Relaxed structures from a DFT study of an O vacancy near the interface of amorphous SiO2 on β-Ga2O3(-201)

They can include metastable forms and reference structures, such as a clean host or a free molecule. Learned potentials proposed many of the starting structures, and made any amorphous part.

A reaction's end (Ga60HO155Si33, charge +1), relaxed in HSE06:
249
Lattice="10.5862 0 0 0.3246 10.5813 0 0 0 27.0751" pbc="T T T"
Ga 4.108 6.869 0.321
Ga 8.008 0.619 0.374
Ga 10.279 2.916 0.641
Ga 1.767 4.792 0.678
O 9.79 1.138 0.845
O 3.519 5.195 0.841
O 5.834 7.204 0.916
O 8.063 9.425 0.905
O 8.974 6.543 1.04
O 1.439 3.059 1.117
O 2.073 0.339 1.231
Ga 6.393 8.867 1.318
O 10.764 8.904 1.268
O 6.959 1.662 1.419
O 3.053 8.025 1.406
O 4.129 2.405 1.485
O 6.306 4.5 1.465
O 5.153 10.136 1.535
O 9.09 3.877 1.587
O 0.851 6.004 1.689
Ga 4.568 4.117 2.205
Ga 0.169 0.109 2.272
Ga 5.332 1.242 2.332
Ga 7.455 3.26 2.293
Ga 6.598 6.13 2.323
Ga 9.047 8.501 2.283
Ga 2.488 2.127 2.405
Ga 1.489 7.574 2.424
Ga 3.538 9.637 2.417
Ga 9.709 5.489 2.518
O 7.216 8.037 2.979
O 0.802 1.556 3.307
O 1.721 9.337 3.332
O 9.543 10.092 3.263
O 2.993 3.71 3.396
O 7.973 5.358 3.44
O 5.092 5.71 3.382
O 10.054 7.317 3.41
O 3.497 0.772 3.464
O 5.799 2.9 3.456
O 6.376 0.139 3.65
O 8.541 2.316 3.666
O 0.142 4.418 3.738
O 4.546 8.574 3.69
O 2.325 6.568 3.798
Ga 8.048 0.639 4.157
Ga 10.244 2.716 4.18
Ga 1.857 4.846 4.222
Ga 4.055 6.902 4.245
Ga 6.208 9.079 4.246
Ga 1.585 9.432 5.214
Ga 3.455 0.951 5.3
Ga 5.627 3.101 5.257
Ga 7.807 5.248 5.271
Ga 9.968 7.339 5.27
O 5.126 1.435 5.89
O 7.31 3.585 5.868
O 9.487 5.678 5.894
O 1.052 7.795 5.865
O 3.248 9.862 5.86
O 0.107 0.05 6.009
O 7.931 0.743 6.043
O 6.625 6.432 6.03
O 8.77 8.542 5.982
O 2.313 2.155 6.098
O 10.141 2.826 6.061
O 4.47 4.266 6.082
O 1.711 4.925 6.094
O 3.879 7.044 6.097
O 6.049 9.192 6.077
Ga 8.343 2.478 7.043
Ga 9.439 10.059 7
Ga 6.133 0.392 7.121
Ga 0.752 1.569 7.053
Ga 2.94 3.683 7.112
Ga 10.554 4.559 7.08
Ga 5.077 5.814 7.066
Ga 2.115 6.681 7.064
Ga 7.234 7.967 7.066
Ga 4.27 8.825 7.111
O 9.554 1.234 8.053
O 8.99 3.975 8.135
O 3.292 5.424 8.111
O 0.572 6.096 8.117
O 5.481 7.574 8.08
O 2.726 8.208 8.109
O 7.652 9.719 8.073
O 4.896 10.377 8.13
O 6.825 1.907 8.171
O 1.144 3.328 8.162
O 1.746 0.515 8.334
O 6.104 4.753 8.301
O 8.291 6.895 8.262
O 10.449 8.999 8.263
O 3.96 2.644 8.42
Ga 7.799 5.211 8.755
Ga 9.992 7.311 8.797
Ga 1.567 9.41 8.841
Ga 3.422 0.968 8.986
Ga 5.651 3.093 8.962
Ga 9.467 1.29 9.866
Ga 3.122 5.54 9.948
Ga 5.298 7.698 9.925
Ga 7.452 9.863 9.926
Ga 1.038 3.388 10.023
O 4.811 6.001 10.448
O 7.007 8.145 10.414
O 9.175 10.265 10.438
O 0.495 1.742 10.58
O 7.72 5.297 10.623
O 2.682 3.891 10.654
O 9.88 7.315 10.659
O 4.223 8.92 10.701
O 1.372 9.431 10.685
O 6.008 0.396 10.833
O 3.182 1.155 10.817
O 5.752 3.288 10.837
O 2.037 6.751 10.787
O 10.439 4.504 10.986
O 8.495 2.287 11.211
Ga 8.023 7.052 11.534
Ga 10.276 9.143 11.572
Ga 8.724 4.154 11.671
Ga 0.51 6.164 11.729
Ga 5.659 4.967 11.768
Ga 2.742 8.339 11.753
Ga 1.541 0.651 11.884
Ga 6.422 1.855 11.994
Ga 4.706 10.435 11.969
Ga 3.511 2.8 12.083
O 8.718 8.618 12.471
O 10.437 0.145 12.636
O 6.441 6.417 12.59
O 2.99 9.982 12.7
Ga 9.154 1.348 12.796
O 4.77 1.602 12.8
O 9.08 5.942 12.828
O 0.789 7.873 12.817
O 4.236 4.402 12.91
O 1.87 2.313 12.962
O 7.279 3.612 13.029
O 3.722 7.234 12.989
O 1.451 5.144 13.068
O 5.757 9.335 13.194
O 7.519 0.727 13.277
Ga 7.53 9.476 13.519
O 9.581 3.009 13.711
Ga 3.122 5.69 13.681
Ga 5.46 7.579 13.717
Ga 0.861 3.553 13.83
Si 8.549 6.541 14.325
Si 8.125 3.598 14.44
Si 0.64 7.919 14.444
O 7.439 7.732 14.489
O 0.885 9.414 14.945
O 8.188 5.096 15.045
O 9.858 7.241 14.972
O 1.724 6.894 15.08
O 4.837 7.193 15.385
O 7.685 2.479 15.508
O 0.634 4.284 15.478
O 9.143 0.231 15.705
O 3.074 5.127 15.734
H 5.207 3.758 15.886
Si 1.453 5.555 15.997
Si 0.393 10.341 16.165
O 0.966 1.08 16.435
Si 8.045 1.185 16.446
O 2.942 2.787 16.538
Si 3.967 4.018 16.609
Si 4.814 7.994 16.75
O 3.853 9.328 16.829
O 6.739 0.359 16.92
O 6.332 8.464 17.132
Si 1.939 1.916 17.443
O 0.872 6.005 17.401
O 0.435 9.369 17.437
O 8.818 1.689 17.753
O 4.18 7.106 17.963
Si 6.666 9.768 18.019
O 4.23 4.538 18.119
O 8.024 4.114 18.184
O 2.938 0.976 18.256
Si 3.729 10.03 18.3
O 1.136 2.826 18.495
O 9.021 6.418 18.673
O 6.35 6.05 18.779
Si 10.636 6.26 18.782
O 5.276 10.057 18.846
Si 8.326 2.704 18.896
Si 4.745 5.905 18.868
Si 0.908 9.13 18.97
O 7.92 9.525 19.018
Si 7.795 5.44 19.089
O 2.502 9.348 19.132
O 0.627 7.612 19.404
O 6.94 2.19 19.557
O 0.38 5.02 19.729
Si 0.448 3.418 19.84
O 10.477 10.092 19.8
O 9.544 2.803 19.944
Si 8.932 9.807 20.265
O 4.221 5.997 20.386
O 7.798 4.98 20.634
O 8.032 0.471 21.092
Si 6.852 1.558 21.06
O 1.21 3.121 21.199
O 5.415 0.868 21.293
O 9.037 8.58 21.312
O 3.242 10.296 21.711
Si 7.214 4.363 22.02
Si 4.321 5.627 21.976
Si 4.044 0.847 22.147
O 3.448 2.327 22.08
O 7.233 2.746 22.078
O 5.655 4.742 22.169
Si 2.269 3.369 22.385
O 2.965 4.824 22.37
O 0.828 8.818 22.532
Si 9.771 8.676 22.762
Si 2.107 9.8 22.819
O 4.47 6.904 22.951
O 8.191 4.941 23.156
O 1.148 0.614 23.299
O 9.234 10.024 23.5
O 9.278 7.357 23.56
O 4.428 0.591 23.694
O 1.487 3.107 23.8
O 3.01 9.216 24.019
Si 8.23 6.236 24.123
O 6.706 6.686 24.278
Si 0.9 1.727 24.417
Si 5.199 7.235 24.387
O 5.498 8.826 24.588
Si 4.35 9.93 24.627
O 9.904 1.623 24.747
Si 8.978 0.263 24.887
O 8.709 5.792 25.584
O 4.272 6.754 25.6
O 7.666 0.737 25.665
O 1.633 1.404 25.836
O 9.932 9.729 25.904
O 4.062 10.47 26.126
O 10.792 7.245 26.294
O 1.8 9.357 26.353
Si 2.244 0.157 26.677
O 10.711 4.651 26.709
Si 9.774 6.046 26.746
Si 0.355 8.789 26.69

A reaction's end (Ga60HO155Si33, charge +1), relaxed in HSE06:
249
Lattice="10.5862 0 0 0.3246 10.5813 0 0 0 27.0751" pbc="T T T"
Ga 4.104 6.821 0.29
Ga 7.987 0.597 0.355
Ga 10.245 2.91 0.658
Ga 1.746 4.769 0.697
O 9.763 1.13 0.846
O 3.495 5.17 0.855
O 5.809 7.178 0.921
O 8.038 9.407 0.902
O 1.406 3.039 1.132
O 8.978 6.572 1.077
O 2.07 0.343 1.208
Ga 6.369 8.841 1.318
O 10.769 8.904 1.271
O 6.933 1.639 1.404
O 3.031 7.998 1.375
O 4.103 2.385 1.491
O 6.278 4.484 1.483
O 5.13 10.113 1.531
O 9.052 3.877 1.592
O 0.821 5.979 1.708
Ga 4.54 4.093 2.219
Ga 0.127 0.09 2.275
Ga 5.309 1.216 2.327
Ga 7.424 3.232 2.295
Ga 9.023 8.458 2.266
Ga 2.459 2.097 2.407
Ga 6.559 6.112 2.35
Ga 1.477 7.556 2.416
Ga 3.509 9.616 2.4
Ga 9.672 5.473 2.553
O 7.18 8.014 2.981
O 0.766 1.527 3.316
O 1.693 9.318 3.329
O 9.509 10.056 3.264
O 2.957 3.684 3.403
O 5.054 5.685 3.399
O 10.016 7.293 3.429
O 3.459 0.744 3.463
O 5.771 2.869 3.458
O 7.936 5.339 3.469
O 6.343 0.113 3.652
O 8.509 2.28 3.666
O 4.51 8.553 3.683
O 10.687 4.384 3.754
O 2.291 6.549 3.8
Ga 8.016 0.603 4.167
Ga 10.205 2.682 4.202
Ga 1.817 4.827 4.217
Ga 4.018 6.887 4.25
Ga 6.169 9.055 4.252
Ga 1.515 9.419 5.213
Ga 3.39 0.916 5.299
Ga 5.584 3.057 5.258
Ga 7.761 5.21 5.302
Ga 9.906 7.316 5.283
O 5.063 1.398 5.888
O 7.258 3.545 5.884
O 9.44 5.652 5.92
O 0.994 7.776 5.864
O 3.18 9.831 5.867
O 0.03 0.021 6.034
O 6.57 6.398 6.042
O 8.703 8.494 6.02
O 7.871 0.701 6.055
O 2.231 2.111 6.095
O 10.068 2.796 6.082
O 4.428 4.231 6.079
O 1.652 4.905 6.091
O 3.828 7.023 6.1
O 5.993 9.152 6.083
Ga 2.051 6.663 7.043
Ga 9.361 10.03 7.037
Ga 6.069 0.341 7.117
Ga 0.663 1.545 7.089
Ga 8.28 2.442 7.078
Ga 2.872 3.645 7.071
Ga 10.484 4.533 7.107
Ga 5.041 5.776 7.068
Ga 7.171 7.914 7.104
Ga 4.204 8.786 7.115
O 9.461 1.213 8.117
O 3.248 5.402 8.06
O 5.407 7.538 8.096
O 2.656 8.165 8.133
O 7.578 9.665 8.091
O 4.822 10.344 8.122
O 6.746 1.858 8.168
O 1.067 3.308 8.155
O 8.919 3.942 8.175
O 0.532 6.073 8.155
O 1.657 0.474 8.349
O 6.05 4.722 8.347
O 8.204 6.805 8.321
O 10.369 8.944 8.264
O 3.875 2.621 8.384
Ga 9.901 7.265 8.809
Ga 1.477 9.37 8.846
Ga 5.569 3.043 8.941
Ga 7.74 5.129 8.913
Ga 3.341 0.943 8.95
Ga 3.101 5.474 9.856
Ga 5.208 7.666 9.944
Ga 7.394 9.801 9.95
Ga 9.306 1.322 9.965
Ga 0.885 3.427 10.017
O 6.927 8.081 10.415
O 9.112 10.231 10.427
O 4.737 5.97 10.495
O 0.377 1.77 10.587
O 2.559 3.895 10.61
O 9.765 7.294 10.679
O 4.143 8.913 10.711
O 1.268 9.306 10.688
O 3.129 1.153 10.774
O 5.585 3.192 10.806
O 7.602 5.164 10.807
O 5.968 0.334 10.867
O 10.266 4.556 10.905
O 2.097 6.583 11.02
O 8.285 2.273 11.343
Ga 7.904 7.028 11.608
Ga 10.175 9.171 11.639
Ga 0.299 6.178 11.728
Ga 5.748 4.868 11.768
Ga 2.642 8.459 11.779
Ga 1.443 0.766 11.926
Ga 4.639 10.462 11.948
Ga 6.404 1.823 12.007
Ga 3.539 2.756 11.953
Ga 8.747 4.095 12.009
O 8.585 8.63 12.468
O 10.349 0.177 12.635
O 6.293 6.458 12.606
O 4.132 4.416 12.737
Ga 2.909 5.735 12.689
O 2.893 10.074 12.69
O 4.734 1.578 12.792
O 1.912 2.343 12.902
O 0.627 7.862 12.866
O 1.217 5.18 13.037
O 8.889 5.926 12.956
Ga 9.103 1.395 13.057
O 3.572 7.357 13.071
O 6.809 3.688 13.236
O 5.632 9.378 13.217
O 7.447 0.73 13.403
O 9.671 3.104 13.417
Ga 7.42 9.507 13.539
Ga 5.332 7.628 13.653
Ga 0.853 3.531 13.796
Si 8.33 6.562 14.437
O 7.287 7.833 14.515
Si 0.516 7.86 14.514
Si 6.726 3.913 14.905
O 9.704 7.2 15.042
O 0.777 9.383 14.98
O 1.655 6.886 15.104
O 7.613 5.286 15.178
O 1.047 4.14 15.488
O 4.802 7.267 15.474
O 9.315 0.599 15.55
O 7.44 2.602 15.589
H 4.095 6.531 15.559
O 3.362 5.326 15.913
Si 1.691 5.519 15.978
Si 0.524 10.559 16.059
O 1.261 1.221 16.18
O 3.428 2.861 16.332
Si 8.1 1.357 16.384
Si 4.453 4.121 16.35
O 6.944 0.338 16.891
Si 4.909 8.072 16.906
O 3.927 9.354 16.891
O 6.438 8.507 17.141
Si 2.246 2.107 17.171
O 0.987 5.918 17.356
O 0.536 9.766 17.451
O 8.929 1.831 17.664
O 4.857 4.532 17.898
O 4.351 7.082 18.045
Si 6.82 9.82 18.02
O 3.146 1.14 18.081
O 1.432 3.016 18.248
O 8.139 4.222 18.236
Si 3.855 10.202 18.293
Si 0.301 6.308 18.759
O 9.266 6.456 18.803
O 5.415 10.161 18.808
Si 8.526 2.795 18.876
Si 5.041 5.857 18.853
O 6.607 6.244 18.935
Si 1.033 9.312 18.923
O 8.036 9.525 19.038
Si 8.012 5.518 19.198
O 0.876 7.736 19.188
O 2.612 9.604 19.151
O 7.189 2.216 19.589
Si 0.766 3.49 19.666
O 0.716 5.106 19.743
O 9.85 2.891 19.787
O 10.573 10.114 19.867
O 4.395 5.794 20.329
Si 9.037 9.785 20.301
O 7.991 4.968 20.715
O 1.548 3.039 20.982
O 8.119 0.423 21.147
Si 6.999 1.564 21.072
O 5.524 0.93 21.26
O 9.153 8.531 21.313
O 3.372 10.284 21.737
Si 4.457 5.552 21.955
O 7.399 2.719 22.118
Si 7.369 4.335 22.078
Si 4.2 0.807 22.186
O 5.804 4.7 22.205
O 3.588 2.276 22.273
Si 2.385 3.324 22.333
O 3.088 4.777 22.35
O 0.935 8.784 22.536
Si 9.879 8.635 22.77
Si 2.211 9.778 22.819
O 4.561 6.858 22.913
O 8.324 4.891 23.241
O 1.227 0.58 23.29
O 9.32 9.976 23.501
O 9.38 7.322 23.573
O 4.667 0.444 23.685
O 1.448 3.099 23.663
O 3.104 9.188 24.023
Si 8.309 6.228 24.148
O 6.775 6.66 24.215
Si 0.933 1.725 24.364
Si 5.252 7.151 24.387
O 9.944 1.588 24.714
O 5.532 8.722 24.734
Si 4.441 9.878 24.66
Si 9.014 0.237 24.878
O 7.693 0.727 25.635
O 8.713 5.852 25.646
O 4.321 6.602 25.573
O 1.68 1.45 25.792
O 9.921 9.706 25.927
O 4.086 10.5 26.112
O 0.257 7.24 26.332
O 1.804 9.399 26.317
Si 2.262 0.193 26.65
O 10.697 4.647 26.727
Si 0.382 8.795 26.696
Si 9.798 6.065 26.793
